Compound  System  Functional  Remark  Result
α-quartz SiO2(10-10) with 7.6 vicinal silanols per nm²  band of the bend of OH bonded to Si (mixed with the motion of the slab's own bonds; 10 modes per cell), in-plane cell area of 1.3 nm²  r²SCAN+rVV10  such values missed their lab check in r2SCAN+rVV10  lower end of the band's harmonic frequency range 1003 cm-1; maximum harmonic wavenumber among the band's modes 1055 cm-1
H-saturated Ge(100)-2×1 (two H per dimer, one on each Ge)  band of the bend of GeH bonded to three Ge (4 modes per cell) at the reacting site before the step Ge-H* + HfCl4 → Ge-HfCl3* + HCl, in-plane cell area of 1.3 nm²  r²SCAN+rVV10  -  lower end of the band's harmonic frequency range 541 cm-1; maximum harmonic wavenumber among the band's modes 562 cm-1
(001) face of silicon (2×1 structure, rest of the surface covered with H)  band of the rock of GeH3 bonded to Si (mixed with the rock of GeH3 bonded to Ge; motion of the slab's own bonds; 2 modes per cell) at the reacting site after the step Ge2H6(g) → GeH3* + GeH3* (at neighbouring atoms of two dimers in one row (bare Si and bare Ge)), in-plane cell area of 2.4 nm²  r²SCAN+rVV10  the product may have lower forms  lower end of the band's harmonic frequency range 464 cm-1; maximum harmonic wavenumber among the band's modes 476 cm-1
(0001) surface of β-Si₃N₄ bearing 6.0 NH₂ and 6.0 NH per square nanometer  band of the scissor of NH2 bonded to Si (4 modes per cell) at the reacting site before the step N-H* + Hf(MeCp)2Me(OMe) → N-Hf(MeCp)2(OMe)* + CH4, in-plane cell area of 1.5 nm²  r²SCAN+rVV10  such values missed their lab check in r2SCAN+rVV10  lower end of the band's harmonic frequency range 1522 cm-1; maximum harmonic wavenumber among the band's modes 1533 cm-1; vibrational wavenumber (harmonic, probing field normal to the surface) 1533 cm-1; band position (harmonic, electric vector parallel to the surface) 1524 cm-1
AlN(10-10), with one NH2 on each top Al and one H on each top N  band of the antisymmetric N-H stretch of weakly hydrogen-bonded NH2 bonded to Al (6 modes per cell), 0.9 nm² cell  r²SCAN+rVV10  -  lower end of the band's harmonic frequency range 3553 cm-1; maximum harmonic wavenumber among the band's modes 3557 cm-1
hydroxylated α-Al₂O₃(0001) (15.3 bridging OH/nm²)  band of the O-H stretch of hydrogen-bonded OH bonded to two Al (2 modes per cell) at the reacting site before the step O-H* + MoCl5 → O-MoCl4* + HCl, in-plane cell area of 1.4 nm²  r²SCAN+rVV10  such values missed their lab check in r2SCAN+rVV10  lower end of the band's harmonic frequency range 3581 cm-1; maximum harmonic wavenumber among the band's modes 3586 cm-1
(3 NH₂ + NH₃)/GaN(0001) with one adsorbate atop every surface Ga  band of the rock of NH3 bonded to Ga (mixed with the rock of NH2 bonded to Ga; wag of NH2 bonded to Ga; the lower in wavenumber of 2 such; 5 modes per cell), in-plane cell area of 1.0 nm²  r²SCAN+rVV10  the slab has an unscreened polarization field  lower end of the band's harmonic frequency range 851 cm-1; maximum harmonic wavenumber among the band's modes 897 cm-1; vibrational wavenumber (harmonic, probing field normal to the surface) 866 cm-1; band position (harmonic, electric vector parallel to the surface) 884 cm-1
clean (1̄11) surface of HfO₂ in the monoclinic phase  band of the rock of CH3 bonded to Si (the highest in wavenumber of 3 such; 3 modes per cell) at the reacting site after the step SiMe3(NMe2) → SiMe3* + NMe2*, in-plane cell area of 1.3 nm²  r²SCAN+rVV10  such values missed their lab check in r2SCAN+rVV10; the product may have lower forms  lower end of the band's harmonic frequency range 826 cm-1; maximum harmonic wavenumber among the band's modes 850 cm-1; vibrational wavenumber (harmonic, probing field normal to the surface) 837 cm-1; band position (harmonic, electric vector parallel to the surface) 845 cm-1